DFT results

When gaseous ReO3(OMe) (name: methoxotrioxorhenium) is calculated with ωB97M-V without VV10//ωB97X-D3(BJ), the electric dipole moment is 3.96 D.
We ran r2SCAN-D4//ωB97X-D3(BJ) on gaseous MoCp2Br2 (name: dibromobis(cyclopentadienyl)molybdenum) (remark: not checked against measurements) and found that its vertical IP is 6.59 eV, its IP_ad is 6.43 eV, its vertical electron affinity is 0.44 eV, its adiabatic electron affinity (AEA) with the anion as a loose complex of fragments is 1.78 eV and its anion vertical detachment energy (anion consists of loosely bound fragments) is 3.09 eV.
When Cu on Ba's site in tetragonal BaTiO3 (space group P4mm) is calculated with DFT-HSE06 (remark: the perfect host is probably unstable at 0 K; this method missed its lab check), the maximum stable charge state is 1 e and the lower limit of the stable charge states is -1 e.
We ran HSE06-D3(BJ)//r2SCAN+rVV10 on the reaction Ru(C6H6)(chd) → Ru(C6H6)* + chd (Ru(C6H6)(chd) = (benzene)(1,3-cyclohexadiene)ruthenium) at a full inhibitor layer of acetylacetone (enol) (bound by Hacac + NH2* → C5H7O2* + NH3; 3.4 per nm²), less one molecule per cell, on a-Si3N4 slab terminated by NH2 (4.3 nm⁻²) and NH (4.3 nm⁻²) (slab cell with a surface area of 1.16 nm²) (remark: not checked against measurements; a spectator ligand has slipped on or left its metal; its edge-sharing tetrahedra may be unusually reactive; one patch of a glass that a learned potential made; the slab has a lower form) and found that its overall reaction energy, separated reactants to separated products is 2.94 eV.
When the reaction Hf(NMe2)4 → C8H23HfN4* + H* (by C-H scission; Hf(NMe2)4 = tetrakis(dimethylamido)hafnium) on bare W(110) surface (slab cell with a surface area of 1.13 nm²) is calculated with rev-vdW-DF2//r2SCAN+rVV10 (remark: not checked against measurements), the reaction energy from the separated reactants to the adsorbed products is -4.13 eV.
When an ordered monolayer of the thiol C12H23F3S (R-SH → RS* + ½ H2, R = 12,12,12-trifluorododecyl) on pristine Cu(111) (3.64 × 10¹⁴ molecules/cm², 1 per cell) is calculated with optB88-vdW on rev-vdW-DF2 geometries (remark: not checked against measurements; noisy by about 0.05 eV), the Φ_bare is 5.08 eV.
We ran ωB97M-V//ωB97X-D3(BJ) on the gas-phase ion-pair formation e⁻ + ZrCpBr3 → ZrBr3⁺ + Cp⁻ + e⁻ (remark: not checked against measurements) and found that its thermochemical onset at 0 K is 10.22 eV.
We ran RPBE on r2SCAN+rVV10 geometries on a shorted capacitor of polar (Pca21) Hf0.5Zr0.5O2 (111) between Ru(0001) electrodes (6 cation planes thick, ordered alloy, hcp Ru strained to fit the film, abrupt single-domain model, polarization counted from cubic fluorite, with 1/2 O removed and 1/2 F added for each outermost cation at its top interface, polarized away from the top interface) (remark: not checked against measurements) and found that its out-of-plane electric field E_film (negative if opposed to the polarization P) is 2.8 MV/cm.